DFT results

With HSE12, we obtain for the (110) surface of AgBi<sub>3</sub>O<sub>4</sub>Br<sub>2</sub> [Amm2] (film 3.9 angstroms in thickness) an EA of 3.41 eV.
Calculations on a Te<sub>Ge</sub><sup>0</sup> center (site 1 of 5) in SnGe<sub>7</sub>Te<sub>8</sub> [Pm] (vs. pure elements, 32 atoms/cell) with PET-OMAD-S (machine-learned potential) yield a formation energy of 0.52 eV.
Calculations on SrInB<sub>2</sub>O<sub>6</sub> [R-3] with r²SCAN+SOC yield a mean density of states in a window of roughly ±0.4 eV centred on E<sub>F</sub> of 0.451 states/eV per atom.
With r²SCAN, we obtain for a Sc<sub>Fe</sub><sup>0</sup> center in Sc<sub>2</sub>Mn<sub>3</sub>Fe [P6<sub>3</sub>/mmc] (36-atom host supercell) an average displacement of first-nearest-neighbor atoms away from the defect site of 0.096 Å and a max. displacement of host atoms of 0.099 Å.